DFT results

Q: What does rev-vdW-DF2 give for the band of the Mo-F stretch of F bonded to Mo (the higher in wavenumber of 2 such; one mode per cell) at the reacting site after the step O-H* + MoF6 → O-MoF5* + HF on hydroxyl-terminated α-Al2O3(0001) (15.3 μ-OH/nm²) (1.4 nm² per periodic cell) (remark: the product may have lower forms)?
A: The bond length averaged over the stretching bonds is 1.884 angstrom.

Task: estimate the harmonic transition-state theory on optB88-vdW//rev-vdW-DF2 result for the surface reaction SiF_ads + H_ads → HF_ads + Si_ads on Pt(111) (remark: the same calculation in rev-vdW-DF2 missed its lab check on barriers).
Answer: log₁₀(k_1/s⁻¹), forward step, per site with θ = 1 for each adsorbed reactant, T = 200 °C -8.7, log₁₀(k_1/s⁻¹), forward step, per site with θ = 1 for each adsorbed reactant, T = 300 °C -4.9, log₁₀(k_1/s⁻¹), forward step, per site with θ = 1 for each adsorbed reactant, T = 400 °C -2.2 and log10 of the reverse rate coefficient in s⁻¹ per surface site at 300 °C, for unit coverages of the reacting species 10.0

Q: What does transition-state theory on RPBE//r2SCAN+rVV10 give for the etch step (*Si)2(*SiBr)SiBr + HF(g) → (*Si)2SiBrF + *SiHBr (HF breaking the Si-Si dimer bond) on Si(100)-(2×1), with one Br on each dimer atom (1.18 nm² cell) (remark: r2SCAN+rVV10 missed its lab check on barriers)?
A: The log10(r/s⁻¹) for barrier crossing per vacant site from the gas at 1 Torr and 25 °C is -35.2, the log10(r/s⁻¹) for barrier crossing per vacant site from the gas at 1 Torr and 250 °C is -18.8 and the log10(r/s⁻¹) for barrier crossing per vacant site from the gas at 1 Torr and 600 °C is -10.0.

Task: estimate the PBEsol on HSE06 geometries result for an O vacancy with added H (charge +3; 1.0 Å into the amorphous HfO2 from the interface; nearest its centre are H at 0.0 Å, O at 1.0 Å and O at 1.7 Å) in a stack of a-HfO2/a-InGaZn4O7 stack (remark: atoms' shifts narrowly missed their lab check; one small model of the interface; includes a wider rearrangement of the stack; atoms move off their sites; the passivant doesn't stay bonded at the defect).
Answer: change in initial-state Hf 4f binding energy caused by the defect at one atom 2.7 Å from its centre 0.45 eV, change in initial-state O 1s binding energy caused by the defect at one atom 2.7 Å from its centre 0.21 eV, change in initial-state Zn 2p binding energy caused by the defect at one atom 2.7 Å from its centre 0.48 eV, change in initial-state O 1s binding energy caused by the defect at one atom 2.9 Å from its centre 0.59 eV, initial-state contribution to the defect-induced Hf 4f binding-energy shift ΔE_B of an individual atom 3.1 Å from the defect center (algebraically lower of 2 distinct shifts at that distance) 0.11 eV and defect-induced ΔE_B(Hf 4f) (initial state, one atom 3.1 Å from the defect center, higher of 2 distinct values there) 0.46 eV

Q: What does HISS give for the O–Zr complex (O_i–Zr_Si) in α-quartz silicon dioxide (M_tot = 1 μ_B at q = +1, M_tot = 0 μ_B at q = 0) (remark: it has rearranged away from the named sites)?
A: The configuration-coordinate difference ΔQ between the q = +1 and q = 0 equilibrium geometries is 12.85 amu^½ Å and the largest single-atom relaxation between charge states +1 and 0 is 1.16 angstrom.

Q: What does r2SCAN on HSE06 geometries give for N on O's site next to N on O's site in InGaZnO4 [P2/m] (Ga and Zn ordered in rows, charge -1, spin 1/2, on the O site with 2 Ga and 2 Zn at a mean 2.03 Å and the O site with 2 Ga and 2 Zn at a mean 2.03 Å, about C1 symmetry, nucleus: Zn with 1 N at 1.98 Å and 3 O at 1.98 to 2.01 Å, 1.98 Å from the atom with the most spin) (remark: the isotropic part lacks core polarization)?
A: The isotropic hyperfine coupling constant of ⁶⁷Zn is -25.7 MHz and the b(⁶⁷Zn) (hyperfine convention A∥ = a + 2b) is -1.73 MHz.

Q: What does HSE06 give for a Si dangling-bond site (neighbours: two C, one O) near the SiO2-on-3C-SiC(001) interface (0.7 Å into the 3C-SiC from interface 1) (remark: one site in one model)?
A: The spin-only total magnetic moment of the supercell, charge state -1 is 0.00 Bohr magnetons, the shortest bond distance from the Si atom, to a neighbouring O, charge state -1 is 1.737 angstrom and the intrinsic atomic orbital charge, Si atom, q = -1 is 0.59 e.

Task: estimate the LDA result for B/La co-doped zinc-blende AlN (4.17% B and 4.17% La, as fractions of cation sites) (unstressed, disorder represented by a single Al44B2La2N48 quasirandom cell) (remark: not checked against measurements).
Answer: relative energy with respect to the wurtzite phase 49.1 meV per formula unit

Task: estimate the detailed balance with unit sticking on RPBE//rev-vdW-DF2 result for CuCl adsorbed on Cu(111) (remark: the same calculation in rev-vdW-DF2 missed its lab check on binding energies).
Answer: desorption rate constant at 200 °C, log10(k/s⁻¹) -1.7

Q: What does r2SCAN give for an intact Si-O bond near the interface of HfO2/SiO2 on Si(110) (1.0 Å into the amorphous SiO2 from interface 1, the upper (110) face of Si against SiO2, total charge 0, reaction: among the atoms of Si-O + H2, a step that breaks H-H and forms O-H and Si-H) (remark: one path at one site in one model; may include a change elsewhere in the stack; not checked against measurements)?
A: The final-state energy relative to the isolated neutral site and gas-phase H2 is 1.83 eV.

Q: What does r2SCAN+rVV10 give for monoclinic (P21/c) Hf0.5Zr0.5O2 with Zn on 3.12% of the cation sites and compensating vacancies on 1.56% of the O sites (clamped to the polar phase's (111) plane at -2% biaxial strain, in its own lowest orientation, one quasi-random Zr16Hf15ZnO63 cell) (remark: the monoclinic phase is strongly distorted)?
A: The mean in-plane stress (tensile positive) is -2.2 GPa.

Task: estimate the r2SCAN-D4/SMD//B3LYP-D4 result for the aqueous oxidation of the Ge-Se bond of GeH2(OH)-SeGeH3 (a cluster model of GeSe) by H2O2 (3 further explicit waters, etchant at 1 mol/L, multistep oxidation) (remark: this method missed its lab check).
Answer: reactant-complex free energy at 25 °C, referenced to the free reactants 16.6 kJ mol⁻¹, relative Gibbs energy of transition state 1 with respect to the separated reactants, Se-O bond forming, O-O bond breaking and 2 H transfers, at 25 °C 71.6 kJ mol⁻¹, Gibbs energy of the first intermediate relative to the separated reactants (with the bond whole after the oxidant has split, 25 °C) -93.7 kJ/mol, Gibbs free energy change from the isolated reactants to the second transition state (involving 2 H transfers) at 25 °C -90.6 kJ mol⁻¹, Gibbs energy of the second intermediate relative to the separated reactants (with the bond whole after the oxidant has split, 25 °C) -113.8 kJ/mol and Gibbs energy of the third transition state relative to the separated reactants (Ge-O forms, Ge-Se breaks and H transfer, 25 °C) -96.8 kJ/mol